First-principles data

Ni2Si (Pnma), Fe migration by the vacancy mechanism, on Ni's site, paired with a vacancy of Ni, axes b < a < c
functional: optB86b-vdW on r²SCAN geometries
remark: the same calculation in r2SCAN missed its lab check
Q at fixed vacancy concentration: 1.24 eV

titanium disilicide (TiSi2) (Cmcm), antimony diffusion via vacancies, on the Si site, paired with a V_Si, axes a < c < b
functional: RPBE on r²SCAN geometries
remark: the same calculation in r2SCAN missed its lab check
Q at fixed vacancy concentration: 0.39 eV

cobalt disilicide (CoSi2) (Fm-3m), rhodium diffusion via vacancies, starting from Rh_Si + V_Si, lowest-energy pair with Rh moved to the Co site
functional: RPBE on r²SCAN geometries
remark: the same calculation in r2SCAN missed its lab check; an upper bound; a lower path may be missing
Q at fixed vacancy concentration: 1.21 eV

titanium monosilicide (TiSi) (Pnma), cobalt diffusion via vacancies, Ti-site substitution plus Ti vacancy, b < c < a cell convention
functional: PBEsol on r²SCAN geometries
remark: the same calculation in r2SCAN missed its lab check
Q at fixed vacancy concentration: 2.81 eV

titanium diboride (TiB2) (P6/mmm), gallium diffusion via vacancies, Ti-site substitutional–vacancy pair, vacancy also on the Ti site
functional: PBEsol on r²SCAN geometries
remark: the same calculation in r2SCAN missed its lab check; may not be converged with the cell's size; an upper bound
Q at fixed vacancy concentration: 5.15 eV

divanadium nitride (V2N) (P-31m), rhenium diffusion via vacancies, replacing vanadium, with a vanadium-site vacancy as its partner
functional: optB86b-vdW on r²SCAN geometries
remark: the same calculation in r2SCAN missed its lab check
Q at fixed vacancy concentration: 2.90 eV

trinickel silicide (Ni3Si) (Pm-3m), hafnium diffusion via vacancies, starting from Hf_Ni + V_Ni, lowest-energy pair with Hf moved to the Si site
functional: PBEsol on r²SCAN geometries
remark: the same calculation in r2SCAN missed its lab check; an upper bound
Q at fixed vacancy concentration: 0.72 eV

VN (P-6m2), Al migration by the vacancy mechanism, starting from Al on N's site and a vacancy of N, whose lowest pair has Al moved to V's site
functional: optB86b-vdW on r²SCAN geometries
remark: the same calculation in r2SCAN missed its lab check; a structure wasn't relaxed in its final electronic state; an upper bound
Q at fixed vacancy concentration: 2.14 eV

nickel monosilicide (NiSi) (Pnma), rhodium diffusion via vacancies, from Rh_Si plus V_Si, ground-state pair has Rh moved to the Ni sublattice, lattice parameters b < a < c
functional: optB86b-vdW on r²SCAN geometries
remark: the same calculation in r2SCAN missed its lab check; may not be converged with the cell's size; an upper bound
Q at fixed vacancy concentration: 0.63 eV

niobium carbide (NbC) (Fm-3m), titanium diffusion via vacancies, Nb-site substitutional–vacancy pair, vacancy also on the Nb site
functional: RPBE on r²SCAN geometries
remark: the same calculation in r2SCAN missed its lab check; the ideal crystal is unstable in this method
Q at fixed vacancy concentration: 4.88 eV

AlSc (Pm-3m), tungsten diffusion via vacancies, starting from W_Sc + V_Sc, lowest-energy pair with W moved to the Al site
functional: RPBE on r²SCAN geometries
remark: the same calculation in r2SCAN missed its lab check
Q at fixed vacancy concentration: 1.13 eV

Al3Ru2 (I4/mmm), platinum diffusion via vacancies, Ru-site substitutional–vacancy pair, vacancy also on the Ru site
functional: DFT-r2SCAN
remark: this method missed its lab check; an upper bound
Q at fixed vacancy concentration: 3.23 eV

AlMo3 (Pm-3n), palladium diffusion via vacancies, Mo-site substitutional–vacancy pair, vacancy also on the Mo site
functional: PBEsol on r²SCAN geometries
remark: the same calculation in r2SCAN missed its lab check; an upper bound
Q at fixed vacancy concentration: 2.42 eV

rhodium aluminide (RhAl) (Pm-3m), magnesium diffusion via vacancies, Al-site substitutional–vacancy pair, vacancy also on the Al site
functional: PBEsol on r²SCAN geometries
remark: the same calculation in r2SCAN missed its lab check
Q at fixed vacancy concentration: 2.21 eV

molybdenum phosphide (MoP) (P-6m2), niobium diffusion via vacancies, Mo-site substitutional–vacancy pair, vacancy also on the Mo site
functional: optB86b-vdW on r²SCAN geometries
remark: the same calculation in r2SCAN missed its lab check; a structure wasn't relaxed in its final electronic state
Q at fixed vacancy concentration: 4.03 eV

NiSi2 (Fm-3m), Pd migration by the vacancy mechanism, on Si's site, paired with a vacancy of Si
functional: DFT-r2SCAN
remark: this method missed its lab check; a lower, disordered structure isn't counted; may not be converged with the cell's size
Q at fixed vacancy concentration: 2.03 eV

niobium disilicide (NbSi2) (P6222), vanadium diffusion via vacancies, Nb-site substitutional–vacancy pair, vacancy also on the Nb site
functional: optB86b-vdW on r²SCAN geometries
remark: the same calculation in r2SCAN missed its lab check; an upper bound
Q at fixed vacancy concentration: 4.70 eV

niobium trialuminide (NbAl3) (I4/mmm), copper diffusion via vacancies, Al-site substitutional–vacancy pair, vacancy also on the Al site
functional: PBEsol on r²SCAN geometries
remark: the same calculation in r2SCAN missed its lab check
Q at fixed vacancy concentration: 1.67 eV

tungsten carbide (WC) (P-6m2), lanthanum diffusion via vacancies, W-site substitutional–vacancy pair, vacancy also on the W site
functional: optB86b-vdW on r²SCAN geometries
remark: the same calculation in r2SCAN missed its lab check; may not be converged with the cell's size
Q at fixed vacancy concentration: 2.61 eV

NiAl (Pm-3m), K migration by the vacancy mechanism, on Ni's site, paired with a vacancy of Ni
functional: PBEsol on r²SCAN geometries
remark: the same calculation in r2SCAN missed its lab check; may not be converged with the cell's size; an upper bound
Q at fixed vacancy concentration: 2.49 eV

ZrC (Fm-3m), W migration by the vacancy mechanism, on Zr's site, paired with a vacancy of Zr
functional: DFT-r2SCAN
remark: this method missed its lab check; a lower path may be missing
Q at fixed vacancy concentration: 5.27 eV

MoC (P-6m2), Rh migration by the vacancy mechanism, on Mo's site, paired with a vacancy of Mo
functional: DFT-r2SCAN
remark: this method missed its lab check
Q at fixed vacancy concentration: 2.80 eV

RuSi (Pm-3m), K migration by the vacancy mechanism, on Ru's site, paired with a vacancy of Ru
functional: PBEsol on r²SCAN geometries
remark: the same calculation in r2SCAN missed its lab check; may not be converged with the cell's size; an upper bound
Q at fixed vacancy concentration: 2.99 eV

trimolybdenum silicide (Mo3Si) (Pm-3n), yttrium diffusion via vacancies, Mo-site substitutional–vacancy pair, vacancy also on the Mo site
functional: DFT-r2SCAN
remark: this method missed its lab check
Q at fixed vacancy concentration: 2.75 eV

AlIr (Pm-3m), nickel diffusion via vacancies, Al-site substitutional–vacancy pair, vacancy also on the Al site
functional: RPBE on r²SCAN geometries
remark: the same calculation in r2SCAN missed its lab check; may not be converged with the cell's size
Q at fixed vacancy concentration: 2.84 eV

Ti2AlC (P63/mmc), Na migration by the vacancy mechanism, on Al's site, paired with a vacancy of Al
functional: PBEsol on r²SCAN geometries
remark: the same calculation in r2SCAN missed its lab check; a structure wasn't relaxed in its final electronic state
Q at fixed vacancy concentration: 0.72 eV

Nb4N3 (I4/mmm), lanthanum diffusion via vacancies, Nb-site substitutional–vacancy pair, vacancy also on the Nb site
functional: RPBE on r²SCAN geometries
remark: the same calculation in r2SCAN missed its lab check
Q at fixed vacancy concentration: 3.00 eV

IrSi (Pnma), Ta migration by the vacancy mechanism, on Ir's site, paired with a vacancy of Ir, axes b < a < c
functional: optB86b-vdW on r²SCAN geometries
remark: the same calculation in r2SCAN missed its lab check; an upper bound
Q at fixed vacancy concentration: 2.92 eV

tantalum diboride (TaB2) (P6/mmm), ruthenium diffusion via vacancies, Ta-site substitutional–vacancy pair, vacancy also on the Ta site
functional: DFT-r2SCAN
remark: this method missed its lab check; the ideal crystal is unstable in this method
Q at fixed vacancy concentration: 4.81 eV

TaN (P-62m), V migration by the vacancy mechanism, on Ta's site, paired with a vacancy of Ta
functional: DFT-r2SCAN
remark: this method missed its lab check; may not be converged with the cell's size
Q at fixed vacancy concentration: 3.94 eV

AlTa2C (P63/mmc), iridium diffusion via vacancies, Al-site substitutional–vacancy pair, vacancy also on the Al site
functional: PBEsol on r²SCAN geometries
remark: the same calculation in r2SCAN missed its lab check
Q at fixed vacancy concentration: 0.88 eV

hafnium carbide (HfC) (Fm-3m), indium diffusion via vacancies, Hf-site substitutional–vacancy pair, vacancy also on the Hf site
functional: DFT-r2SCAN
remark: this method missed its lab check; a lower resting form isn't counted; a lower path may be missing
Q at fixed vacancy concentration: 3.60 eV